According to DFT-HSE06, Mg₄AsPN₆ (space group Cm) (remark: doubtful: it includes the strain energy of another functional's geometry) has a Mg₂PN₃–Mg₂AsN₃ mixing energy (Cmc21 endmembers as reference) of 6.698 meV atom⁻¹. At the DFT-PBEsol level, Fe₂AuC (space group C2/m) shows a DOS within ~0.4 eV of EF of 0.720 states/eV per atom, a DOS spin polarization near EF of -59.92 % and a largest local spin magnetic moment μ_spin of 1.616 μB. According to DFT-HSE06, LaTiPt₂Al (space group I4̄m2) has a theoretical Eg of 0.00 eV. According to MACE-MPA-0 (machine-learned potential), Cu₂AuAsSe₄ (space group I4̄2m) has an E_form of -0.09 eV per atom.